Simulation summary

* amorphous Al2O3/amorphous InGaZnO4 heterostructure, Al atom (bonded to 3 O at 1.70 to 1.81 Å and 1 N at 1.86 Å; bonded to the added N; 2.0 Å into the amorphous Al2O3 from the interface) at an O vacancy with added N (charge 0; spin moment 1 μB; 1.4 Å into the amorphous Al2O3 from the interface) in a stack: HSE06 ΔSCF (remark: atoms' shifts narrowly missed their lab check; one small model of the interface; the mean of any spin-split line; the frozen core made Al's shifts 12% off in test molecules) core-level Al 2p binding-energy shift (relative to the same atom without the defect) -0.39 eV
* amorphous Al2O3/amorphous SiO2 heterostructure, Al atom (bonded to 5 O at 1.81 to 2.01 Å; 4.0 Å from the defect's centre; at the interface) at an O vacancy with added 2 H (charge +4; 1.4 Å into the amorphous Al2O3 from the interface) in a stack: r2SCAN ΔSCF on HSE06 geometries (remark: atoms' shifts narrowly missed their lab check; one small model of the interface; includes a wider rearrangement of the stack; an unsure alignment; the passivant doesn't stay bonded at the defect; the frozen core made Al's shifts 12% off in test molecules) core-level Al 2p binding-energy shift (relative to the mean line inside the amorphous Al2O3 without the defect) 3.22 eV
* rhombohedral lanthanum aluminium oxide (space group #167), Sb at the Al position, charge +2, atom: Al with 6 O at 1.87 to 1.93 Å, 3.8 Å from the defect: r2SCAN ΔSCF (remark: such values missed their lab check, which had only other elements) core-level Al 2p binding-energy shift (relative to the perfect crystal) 0.31 eV, initial-state part of the Al 2p shift (relative to the perfect crystal) 0.31 eV, final-state (screening) part of the Al 2p shift (relative to the perfect crystal) 0.00 eV
* HfZrO4 (hafnium zirconate) (space group #7), pair made of Al at the Zr position and Ta at the Hf position, polar orthorhombic phase, Hf and Zr in alternate (001) planes, charge 0, atom: Al with 6 O at 1.90 to 2.10 Å, part of the defect: PBEsol ΔSCF on r2SCAN geometries (remark: such values missed their lab check, which had only other elements) core-level Al 2p binding-energy shift (relative to Al on Hf's site at charge -1) 0.06 eV
* metal-insulator-metal stack (amorphous Al2O3, Mo(110) electrodes, O excess of 6.2 atoms/nm²), Al atom (bonded to 3 O at 1.72 to 1.77 Å and 1 C at 1.89 Å; bonded to the added C; 2.8 Å into the amorphous Al2O3 from the electrode's outer plane) at C on O's site (0.9 Å outside the electrode's outer plane) in a stack: PBEsol ΔSCF on r2SCAN geometries (remark: atoms' shifts narrowly missed their lab check; one small model of the interface; the stack has a lower, rebuilt form; includes a wider rearrangement of the stack; atoms move off their sites; the frozen core made Al's shifts 12% off in test molecules) core-level Al 2p binding-energy shift (relative to the same atom without the defect) -0.97 eV, initial-state part of the Al 2p shift (relative to the same atom without the defect) -0.99 eV, final-state (screening) part of the Al 2p shift (relative to the same atom without the defect) 0.02 eV
* Al0.25Ga0.75N(0001)–Al2O3 interface structure, Al atom (bonded to 3 N at 1.87 to 1.88 Å and 1 S at 2.25 Å; bonded to the added S; 1.7 Å into the Al0.25Ga0.75N from the interface at the N face (000-1) of Al0.25Ga0.75N) at an N dangling bond (backed by three Al) with S in place of the N (charge 0; 0.7 Å into the Al0.25Ga0.75N from the interface at the N face (000-1) of Al0.25Ga0.75N) in a stack: r2SCAN ΔSCF on HSE06 geometries (remark: atoms' shifts narrowly missed their lab check; one small model of the interface; the glass has partly ordered; the frozen core made Al's shifts 12% off in test molecules) core-level Al 2p binding-energy shift (relative to the mean line inside the Al0.25Ga0.75N without the defect) 0.09 eV
* corundum (aluminum(III) oxide), pair made of Cl at the O position and La at the Al position, charge +1, atom: Al with 5 O at 1.78 to 2.01 Å and 1 Cl at 2.14 Å, 2.1 Å from the defect: r2SCAN ΔSCF (remark: such values missed their lab check, which had only other elements) core-level Al 2p binding-energy shift (relative to the perfect crystal) 0.37 eV, initial-state part of the Al 2p shift (relative to the perfect crystal) 0.49 eV, final-state (screening) part of the Al 2p shift (relative to the perfect crystal) -0.12 eV
* Al2O3-covered, cation-terminated In0.5Ga0.5As(001), Al atom (bonded to 4 O at 1.71 to 1.80 Å; 1.8 Å from the defect's centre; 1.8 Å into the amorphous Al2O3 from the interface) at an O vacancy (charge 0; at the interface) in a stack: HSE06 ΔSCF (remark: atoms' shifts narrowly missed their lab check; one small model of the interface; the alloy is an ordered stand-in; includes a wider rearrangement of the stack; its carriers may lie in a trap of the stack's own; atoms move off their sites; the frozen core made Al's shifts 12% off in test molecules) core-level Al 2p binding-energy shift (relative to the mean line inside the amorphous Al2O3 without the defect) -0.16 eV
* 4H-SiC(0001)/Al2O3 interface structure, Al atom (bonded to 1 H at 1.52 Å and 3 O at 1.74 to 1.80 Å; bonded to the added H; 2.4 Å into the amorphous Al2O3 from the interface at the Si face (0001) of 4H-SiC) at interstitial H (charge -1; 2.9 Å into the amorphous Al2O3 from the interface at the Si face (0001) of 4H-SiC) in a stack: HSE06 ΔSCF (remark: atoms' shifts narrowly missed their lab check; one small model of the interface; includes a wider rearrangement of the stack; the frozen core made Al's shifts 12% off in test molecules) core-level Al 2p binding-energy shift (relative to the mean line inside the amorphous Al2O3 without the defect) -1.14 eV
* AlN (aluminium nitride), pair made of Ga at the Al position and a N interstitial, charge -3, atom: Al with 5 N at 1.85 to 2.06 Å, 2.0 Å from the defect: HSE06 ΔSCF on r2SCAN geometries (remark: such values missed their lab check, which had only other elements) core-level Al 2p binding-energy shift (relative to the perfect crystal) -1.96 eV
* SiO2 on the polar faces of Al0.25Ga0.75N, Al atom (bonded to 1 H at 1.73 Å and 4 N at 1.93 to 1.97 Å; bonded to the added H; 4.0 Å into the Al0.25Ga0.75N from the interface at the N face (000-1) of Al0.25Ga0.75N) at interstitial H (charge -1; 4.5 Å into the Al0.25Ga0.75N from the interface at the N face (000-1) of Al0.25Ga0.75N) in a stack: HSE06 ΔSCF (remark: atoms' shifts narrowly missed their lab check; one small model of the interface; the frozen core made Al's shifts 12% off in test molecules) core-level Al 2p binding-energy shift (relative to the same atom without the defect) -0.70 eV
* Al2O3 on Si(001), Al atom (bonded to 3 O at 1.73 to 1.88 Å and 1 Al at 2.81 Å; 1.5 Å from the defect's centre; 3.4 Å into the amorphous Al2O3 from the interface) at an O vacancy (charge 0; 4.3 Å into the amorphous Al2O3 from the interface) in a stack: HSE06 ΔSCF (remark: atoms' shifts narrowly missed their lab check; one small model of the interface; the frozen core made Al's shifts 12% off in test molecules) core-level Al 2p binding-energy shift (relative to the same atom without the defect) -0.67 eV
* amorphous Al2O3/amorphous In3GaZn2O8 heterostructure, Al atom (bonded to 4 O at 1.72 to 1.85 Å; 2.2 Å from the defect's centre; 2.2 Å into the amorphous Al2O3 from the interface) at an O vacancy (charge +2; 2.1 Å into the amorphous Al2O3 from the interface) in a stack: HSE06 ΔSCF (remark: atoms' shifts narrowly missed their lab check; one small model of the interface; includes a wider rearrangement of the stack; atoms move off their sites; the frozen core made Al's shifts 12% off in test molecules) core-level Al 2p binding-energy shift (relative to the same atom without the defect) 1.53 eV
* 4H-carborundum, pair made of Al at the Si position and Ti at the Si position, 4H polytype, charge -1, on the Si site with 4 C at 1.89 to 1.90 Å and the Si site with 4 C at 1.88 to 1.89 Å, atom: Al with 4 C at 1.97 to 1.98 Å, part of the defect: PBEsol ΔSCF on r2SCAN geometries (remark: such values missed their lab check, which had only other elements) core-level Al 2p binding-energy shift (relative to Al on Si's site at charge -1) 0.08 eV
* amorphous Al2O3/amorphous InGa3Zn2O8 heterostructure, Al atom (bonded to 4 O at 1.74 to 1.83 Å; 2.7 Å from the defect's centre; 2.7 Å into the amorphous Al2O3 from the interface) at an O vacancy with added 2 H (charge +4; 0.4 Å into the amorphous Al2O3 from the interface) in a stack: PBEsol ΔSCF on HSE06 geometries (remark: atoms' shifts narrowly missed their lab check; one small model of the interface; includes a wider rearrangement of the stack; an unsure alignment; the passivant doesn't stay bonded at the defect; the frozen core made Al's shifts 12% off in test molecules) core-level Al 2p binding-energy shift (relative to the same atom without the defect) 1.50 eV, initial-state part of the Al 2p shift (relative to the same atom without the defect) 1.48 eV, final-state (screening) part of the Al 2p shift (relative to the same atom without the defect) 0.02 eV
* hexagonal lanthanum sesquioxide (space group #164), pair made of Al at the La position and an O-site vacancy, charge 0, on the O site with 4 La at 2.37 to 2.45 Å, atom: Al with 3 O at 1.84 to 1.86 Å, part of the defect: PBEsol ΔSCF on r2SCAN geometries (remark: such values missed their lab check, which had only other elements) core-level Al 2p binding-energy shift (relative to Al on La's site at charge 0) -0.72 eV
* amorphous Al2O3 between W(110) electrodes with 6.2 more O per nm², Al atom (bonded to 6 O at 1.76 to 2.17 Å; bonded to the added O; 3.6 Å into the amorphous Al2O3 from the electrode's outer plane) at interstitial O (1.4 Å outside the electrode's outer plane) in a stack: PBEsol ΔSCF on r2SCAN geometries (remark: atoms' shifts narrowly missed their lab check; one small model of the interface; the stack has a lower, rebuilt form; the shift's zero is unsure by a few tenths of an eV; the frozen core made Al's shifts 12% off in test molecules) core-level Al 2p binding-energy shift (relative to the mean line 3 to 5.5 Å from the metal in the amorphous Al2O3 without the defect) -0.22 eV, initial-state part of the Al 2p shift (relative to the mean line 3 to 5.5 Å from the metal in the amorphous Al2O3 without the defect) -0.32 eV, final-state (screening) part of the Al 2p shift (relative to the mean line 3 to 5.5 Å from the metal in the amorphous Al2O3 without the defect) 0.10 eV
* AlAs (aluminium arsenide), Al-on-As antisite defect, charge +4, atom: Al with 3 As at 2.63 Å and 6 Al at 2.85 to 3.24 Å, part of the defect: HSE06 ΔSCF on r2SCAN geometries (remark: such values missed their lab check, which had only other elements; one k-point can split like atoms by about 0.3 eV) core-level Al 2p binding-energy shift (relative to the perfect crystal) 2.05 eV
* amorphous Al2O3 sandwiched between TaN(001) electrodes, Al atom (bonded to 3 O at 1.85 to 1.90 Å and 1 Ta at 2.71 Å; 2.4 Å into the amorphous Al2O3 from the electrode's outer plane) in a stack: PBEsol ΔSCF on r2SCAN geometries (remark: atoms' shifts narrowly missed their lab check; one small model of the interface; the stack has a lower, rebuilt form; the shift's zero is unsure by a few tenths of an eV; the frozen core made Al's shifts 12% off in test molecules) core-level Al 2p binding-energy shift (relative to the mean line 3 to 5.5 Å from the metal in the amorphous Al2O3) -1.18 eV, initial-state part of the Al 2p shift (relative to the mean line 3 to 5.5 Å from the metal in the amorphous Al2O3) -0.49 eV, final-state (screening) part of the Al 2p shift (relative to the mean line 3 to 5.5 Å from the metal in the amorphous Al2O3) -0.69 eV
* amorphous Al2O3 on β-Ga2O3(-201), Al atom (bonded to 4 O at 1.80 to 1.88 Å; 1.9 Å from the defect's centre; 4.1 Å into the amorphous Al2O3 from the interface) at an O vacancy (charge +1; spin moment 1 μB; 4.4 Å into the amorphous Al2O3 from the interface) in a stack: r2SCAN ΔSCF on HSE06 geometries (remark: atoms' shifts narrowly missed their lab check; one small model of the interface; the glass has partly ordered; the mean of any spin-split line; the frozen core made Al's shifts 12% off in test molecules) core-level Al 2p binding-energy shift (relative to the mean line inside the amorphous Al2O3 without the defect) 0.00 eV
* amorphous HfO2/amorphous Al2O3 heterostructure, Al atom (bonded to 5 O at 1.81 to 2.00 Å; 2.7 Å from the defect's centre; 0.2 Å into the amorphous Al2O3 from the interface) at an O vacancy (charge +2; 0.5 Å into the amorphous HfO2 from the interface) in a stack: PBEsol ΔSCF on HSE06 geometries (remark: atoms' shifts narrowly missed their lab check; one small model of the interface; includes a wider rearrangement of the stack; atoms move off their sites; the frozen core made Al's shifts 12% off in test molecules) core-level Al 2p binding-energy shift (relative to the mean line inside the amorphous Al2O3 without the defect) 0.68 eV, initial-state part of the Al 2p shift (relative to the mean line inside the amorphous Al2O3 without the defect) 0.92 eV, final-state (screening) part of the Al 2p shift (relative to the mean line inside the amorphous Al2O3 without the defect) -0.24 eV
* cubic Y2O3 (space group Ia-3), Al on Y's site next to N on O's site, charge +3, on the Y site with 6 O at 2.25 to 2.33 Å, atom: Al with 3 O at 1.76 to 1.78 Å and 1 N at 1.91 Å, part of the defect: PBEsol ΔSCF on r2SCAN geometries (remark: such values missed their lab check, which had only other elements) core-level Al 2p binding-energy shift (relative to Al on Y's site at charge 0) 0.32 eV
* amorphous Al2O3 on monolayer WSe2, Al atom (bonded to 4 O at 1.68 to 1.84 Å; 1.7 Å from the defect's centre; 2.4 Å into the amorphous Al2O3 from the interface) at an O dangling bond (backed by two Al) (charge -1; 1.5 Å into the amorphous Al2O3 from the interface) in a stack: r2SCAN ΔSCF on HSE06+D3(BJ) geometries (remark: atoms' shifts narrowly missed their lab check; one small model of the interface; the frozen core made Al's shifts 12% off in test molecules) core-level Al 2p binding-energy shift (relative to the same atom without the defect) -1.41 eV
* GaN(0001)–Al2O3 interface structure, Al atom (bonded to 1 H at 1.67 Å and 4 O at 1.82 to 1.93 Å; bonded to the added H; 2.0 Å into the amorphous Al2O3 from the interface at the Ga face (0001) of GaN) at an O vacancy with added 2 H (charge 0; 0.7 Å into the amorphous Al2O3 from the interface at the Ga face (0001) of GaN) in a stack: PBEsol ΔSCF on HSE06 geometries (remark: atoms' shifts narrowly missed their lab check; one small model of the interface; the glass has partly ordered; the frozen core made Al's shifts 12% off in test molecules) core-level Al 2p binding-energy shift (relative to the same atom without the defect) -0.15 eV, initial-state part of the Al 2p shift (relative to the same atom without the defect) 0.11 eV, final-state (screening) part of the Al 2p shift (relative to the same atom without the defect) -0.26 eV